Formula, Space group, Functional, Result
hexagonal LaAu₄Zn₆, P6̄m2, r2SCAN, plasma frequency ω_p 5.26 eV; square root of the mean-square Fermi velocity 6.77 ×10⁵ m/s; figure of merit ρ_0λ 12.8 ×10⁻¹⁶ Ω m²; minimum unscreened plasma frequency 4.37 eV; largest principal value of ω_p 6.69 eV; ρ × λ (best axis) 8.57 ×10⁻¹⁶ Ω m²
cubic FeBe₄Al, F4̄3m, r2SCAN, plasma frequency ω_p 2.45 eV; square root of the mean-square Fermi velocity 2.89 ×10⁵ m/s; figure of merit ρ_0λ 24.9 ×10⁻¹⁶ Ω m²
tetragonal CoPt₄, I4/mmm, r2SCAN, plasma frequency ω_p 6.99 eV; square root of the mean-square Fermi velocity 5.14 ×10⁵ m/s; figure of merit ρ_0λ 6.13 ×10⁻¹⁶ Ω m²; minimum unscreened plasma frequency 5.29 eV; largest principal value of ω_p 7.70 eV; ρ × λ (best axis) 5.15 ×10⁻¹⁶ Ω m²
tetragonal Sr₂LaPd₂, P4/mbm, r2SCAN, plasma frequency ω_p 2.53 eV; square root of the mean-square Fermi velocity 3.09 ×10⁵ m/s; figure of merit ρ_0λ 25.3 ×10⁻¹⁶ Ω m²; minimum unscreened plasma frequency 2.24 eV; largest principal value of ω_p 3.01 eV; ρ × λ (best axis) 19.5 ×10⁻¹⁶ Ω m²
tetragonal Zr₅Zn₄Si₄, I4/m, r2SCAN, plasma frequency ω_p 2.70 eV; square root of the mean-square Fermi velocity 3.79 ×10⁵ m/s; figure of merit ρ_0λ 27.4 ×10⁻¹⁶ Ω m²; minimum unscreened plasma frequency 2.52 eV; largest principal value of ω_p 3.03 eV; ρ × λ (best axis) 22.0 ×10⁻¹⁶ Ω m²
Sc4SbTe3, I4/mmm, r²SCAN+rVV10, plasma frequency ω_p 4.08 eV; square root of the mean-square Fermi velocity 5.32 ×10⁵ m/s; figure of merit ρ_0λ 16.5 ×10⁻¹⁶ Ω m²; minimum unscreened plasma frequency 2.72 eV; largest principal value of ω_p 4.61 eV; ρ × λ (best axis) 13.3 ×10⁻¹⁶ Ω m²
orthorhombic Y₂OsB₆, Pbam, r2SCAN, plasma frequency ω_p 1.54 eV; square root of the mean-square Fermi velocity 3.69 ×10⁵ m/s; figure of merit ρ_0λ 82.6 ×10⁻¹⁶ Ω m²; minimum unscreened plasma frequency 1.13 eV; largest principal value of ω_p 1.73 eV; ρ × λ (best axis) 69.7 ×10⁻¹⁶ Ω m²
tetragonal MnFe₂CuN, P4/mmm, r2SCAN, plasma frequency ω_p 3.19 eV; square root of the mean-square Fermi velocity 3.48 ×10⁵ m/s; figure of merit ρ_0λ 19.8 ×10⁻¹⁶ Ω m²; minimum unscreened plasma frequency 2.99 eV; largest principal value of ω_p 3.55 eV; ρ × λ (best axis) 16.5 ×10⁻¹⁶ Ω m²